Simulation summary

Within PET-OMat-S (machine-learned potential), Ce<sub>2</sub>N<sub>2</sub>Te (P-3m1) is found to have a bulk modulus of 90 GPa. Zn<sub>4</sub>Te<sub>3</sub>Se (P-43m) was studied in GGA-PBEsol, where its birefringence (extraordinary less ordinary index) equals 0.000. CsRbMgCdP2 (Pmm2) was studied in PET-MAD-S 1.6 (machine-learned potential), where its volume equals 28.3 Å³/atom. Within GGA-PBEsol, Ag<sub>2</sub>SnGeBr<sub>6</sub> (R3) is found to have a calculated band gap of 1.80 eV. Within HSE, InTaO4 (Cmmm) (+4.5% biaxial strain in the (001) plane, other dimensions held) is found to have a calculated band gap of 3.76 eV. glaserite-type K<sub>3</sub>NaMo<sub>2</sub>O<sub>8</sub> (P-3m1) was studied in GGA-PBEsol (remark: doubtful), where its electron effective mass equals 4.90 m_e. CaGaH<sub>5</sub> (P2<sub>1</sub>) (+1% (001) biaxial strain) was studied in r²SCAN, where its lattice constant a equals 4.658 Å, its lattice constant b equals 4.030 Å, its lattice constant c equals 7.980 Å, its density equals 2.546 g/cm³, its mean distance to the nearest neighbour equals 1.805 Å and its shortest distance from H to its first shell of neighbours equals 1.558 Å. Within r²SCAN, Cs<sub>2</sub>Au<sub>6</sub>Se<sub>3</sub>S (Cm) (in the unit cell of Fr<sub>2</sub>Au<sub>6</sub>Se<sub>3</sub>S) is found to have a lowest optical phonon at the zone centre (negative if imaginary) of 14.33 cm⁻¹. RbNa<sub>5</sub>P<sub>2</sub> (P3m1) was studied in PET-OMat-S (machine-learned potential), where its shear modulus (Hill average) equals 10.30 GPa, its Young's modulus (Hill average) equals 25.33 GPa, its elastic constant C11 equals 40.91 GPa, its elastic constant C12 equals 15.76 GPa, its elastic constant C13 equals 6.84 GPa and its elastic constant C33 equals 16.93 GPa. CuSiAsS (R3m) was studied in GGA-PBEsol, where its volume equals 18.7 Å³/atom. Within DFT-LDA, Fe<sub>3</sub>Pd<sub>2</sub> (I4/mmm) is found to have a magnetic moment of 1.66 μB/atom. HfMg<sub>5</sub> (Cmmm) was studied in GGA-PBEsol, where its formation energy equals 0.11 eV/atom. LaPtGa2Al (Imm2) was studied in GGA-PBEsol, where its formation energy equals -0.87 eV/atom. Within SevenNet-0 (machine-learned potential), RbReCl6 (R-3) (-0.5% biaxial strain in the (10-10) plane) (remark: without LO-TO splitting) is found to have a highest zone-center phonon of 329 cm-1. AgPbTeF (P4/nmm) (at 6 GPa) was studied in r²SCAN, where its volume equals 20.7 Å³/atom. C15 TiCo<sub>2</sub> (+2% (110) biaxial strain) was studied in GGA-PBEsol (remark: without LO-TO splitting), where its highest zone-center phonon equals 376 cm-1. HfAl<sub>2</sub> (P6/mmm) was studied in GGA-PBEsol, where its volume equals 17.3 Å³/atom. SnGe3O6 (R3) (at 0.5 GPa) was studied in r²SCAN+rVV10, where its volume equals 14.0 Å³/atom. MnRuZn<sub>4</sub> (P4/mmm) was studied in GGA-PBEsol, where its volume equals 13.2 Å³/atom. Within r²SCAN, Ta2VPd9 (P-3m1) is found to have a density of states within about 0.4 eV of the Fermi level of 0.717 states/eV per atom, a spin polarisation near the Fermi level of 34.42 %, a highest zone-centre vibration of the computed cell of 222.5 cm⁻¹, a largest spin moment on one atom of 2.511 μB and an energy of mixing from VPd3 and TaPd3 in the Pm-3m structure of -91.41 meV/atom. Within r²SCAN+rVV10, PtCuAl2 (P-6m2) is found to have a formation energy of -0.44 eV/atom. Within HSE, monoclinic MgCd2AsClI2 (#6) is found to have a formation energy of -0.85 eV/atom. KAlSe<sub>2</sub> (C2) was studied in WC, where its hole mass (harmonic mean over directions) equals 1.780 m_e. cubic Au1 N1 Nb3 (Pm-3m, cubic) was studied in rMS-RPBEl, where its density of states within about 0.2 eV of the Fermi level equals 0.832 states/eV per atom.